Computed values

Formula & Symmetry & Case & Theory & Remark & Result \\
\hline
WSi2 & - & step along [001] on the (110) surface, C11b structure, unreconstructed, one layer high, from the vicinal (310) surface with terraces 4.5 Å wide & r2SCAN+rVV10 on rescaled PBEsol geometries & such dipoles came out smaller than the few measured ones & step-induced dipole moment μ per edge repeat (μ > 0 lowers the work function) -0.492 D \\
In-Ga-O in the amorphous phase (In:Ga at. ratio 3:1) & - & O atom (bonded to 3 In and 1 Ga; 3.46 Å from the defect) at an O vacancy holding two H (charge 0; as two H on metals; the missing O was bonded to 2 In and 2 Ga; nearest metals Ga at 2.1 Å, In at 2.1 Å, Ga at 2.2 Å, In at 2.5 Å and Ga at 3.3 Å) & LAK on r2SCAN geometries & such values missed their lab check; a learned potential made the glass & ¹⁷O QCC (C_Q) 1.07 MHz \\
hydroxylated monoclinic HfO2(-111), with 2.3 terminal OH and 2.3 bridging OH per nm² & - & surface Hf atom (bonded to 6 O, and to N of the adsorbate; 1.8 Å below the adsorbate-free surface's top heavy atom; one of 2 alike) beside the adsorbed product of the step O-Hf(C5H5)(NMe2)2* + O3 → O-Hf(C5H5)(NMe2)(NMeCH2-OOOH)* (earlier: HfCp(NMe2)3 binds at O-H and loses NMe2 as HNMe2), coverage 0.76 per nm² & r2SCAN ΔSCF on r2SCAN+rVV10 geometries & its lab check passed, but had no case like this; its calibration, in a metal, may not carry over; the product may have lower forms; less sure for a transition metal in a compound & Hf 4f7/2 XPS peak position on a binding-energy scale zeroed at the adsorbate-free surface's vacuum level and calibrated with one measured line 21.34 eV \\
F on O's site in amorphous Ga-Zn oxide (Ga:Zn = 1:2) & - & at an O site originally bonded to Ga at 1.85 Å, Zn at 1.97 Å, Zn at 2.02 Å, Zn at 2.12 Å & r2SCAN & a learned potential made the glass; not checked against measurements; one site in one model & V_O filling energy per ½F$_{2}$ (charge 0 vacant, +1 occupied, ε$_{F}$ at the CBM, negative if energy is released) -4.75 eV; V_O filling energy per ½F$_{2}$ (charge +2 vacant, +1 occupied, ε$_{F}$ at the CBM, negative if energy is released) -4.75 eV \\
the reaction Ru(PhEt)(chd)* + O* → Ru(chd)* + cyclo[C(CH2CH3)CH(O)CHCHCHCH]* on Ru(10-15) & - & PhEt: ethylbenzene, chd: 1,3-cyclohexadiene & RPBE//rev-vdW-DF2 & a bond is so stretched that an adsorbate may be little more than its pieces; the saddle is only one stage's, and another may be higher; the barrier may be far too high, as the path may not begin at the reactant's lowest pose; the path may not begin at the reactant's pose; DFT didn't follow the whole path & activation energy relative to the separately adsorbed reactants 2.67 eV \\
cubic AlP & - & S$_{P}$ & HSE06 & a further charge may be stable; this method missed its lab check & highest stable charge q 1 e; lowest thermodynamically stable charge state 0.00 e \\
Al2O3 on In-terminated InP(001) & - & model's 5 O atoms bonded to four Al in the amorphous Al2O3 in a stack & PBEsol on HSE06 geometries & atoms' shifts narrowly missed their lab check; one small model of the interface & mean initial-state ΔBE(O 1s) relative to the a-Al$_{2}$O$_{3}$ interior average 0.03 eV; lowest initial-state shift ΔE$_{B}$ of the O 1s level relative to its mean in the interior of the amorphous Al$_{2}$O$_{3}$ -0.25 eV; highest initial-state O 1s binding energy shift with respect to the average inside the a-Al$_{2}$O$_{3}$ 0.35 eV \\
cubic Sc$_{2}$O$_{3}$ & - & C$_{i}$ & HSE06 & a further charge may be stable; a lower state may be missing; this method missed its lab check & highest stable charge q 4 e; lowest thermodynamically stable charge state 0.00 e \\
AlMe3 adsorbed on β-Si3N4(10-10) with 4.5 NH2 and 4.5 NH per nm² & - & undissociated, 0.76 molecules/nm² & RPBE-D3//r2SCAN+rVV10 & not checked against measurements; counts from the monomer, though the vapour can be largely dimers & adsorption energy, defined as E(adsorbate/surface) − E(surface) − E(free adsorbate) -1.47 eV \\
cleavage of CHOH* into CH* and OH* on γ-TiAl(110) terminated by Al & - & - & harmonic transition-state theory on r2SCAN+rVV10//rev-vdW-DF2 & the same calculation in rev-vdW-DF2 missed its lab check on barriers; the slab's lower magnetic state isn't used & log10 of the forward rate constant in s⁻¹ at 200 °C 12.7; log10 of the forward rate constant in s⁻¹ at 300 °C 12.8; log10 of the forward rate constant in s⁻¹ at 400 °C 12.8; log10 k$_{b}$ (s⁻¹ per site, unit coverages) at 300 °C -7.5 \\
ZnInGaO$_{4}$ & R3m, #160 & Co$_{Ga}$, 1 × 10²⁰ neutral defects per cm³, each with 2 unpaired electrons, ordered configuration, averaged over crystal directions & PBEsol (partly with r2SCAN force constants) + T-matrix and Boltzmann transport & the same calculation in r2SCAN missed its lab check; leaves out scattering by the defect's spin or reorientation; the real, disordered material conducts heat much less well; probably a little high, from the phonon mesh & relative decrease in lattice thermal conductivity κ$_{L}$ at room temperature 2.0 %; additional thermal resistivity at room temperature 0.86 m K/kW \\
perovskite CaHfO3 & - & (001) film at -2% biaxial strain, space group P21/m, pseudocubic axes a ≤ b & PBEsol on r2SCAN+rVV10 geometries & not checked against measurements & mean O Born charge Z* parallel to a -2.71 e; mean Born effective charge Z*$_{bb}$ of O -2.63 e; mean cc component of the Born effective charge tensor of O -2.68 e \\